Relaxed structures from a DFT study of the gas-phase protolysis In(CH3)2Cl + HCl → In(CH3)Cl2 + CH4

They can include metastable forms and fragments. Learned potentials proposed many of the starting structures.

The reactants' complex (2 C, 2 Cl, 7 H and 1 In atoms, singlet), relaxed in ωB97X-D3(BJ):
12
pbc="F F F"
In 0.124 0.259 0.094
C 0.349 -0.598 2.019
H 0.962 -1.511 1.997
H 0.823 0.131 2.693
H -0.647 -0.839 2.416
C 1.07 0.452 -1.793
H 1.674 1.372 -1.81
H 0.294 0.534 -2.568
H 1.721 -0.404 -2.019
Cl -1.663 1.895 0.204
Cl -2.182 -1.262 -0.757
H -2.525 -0.029 -0.478
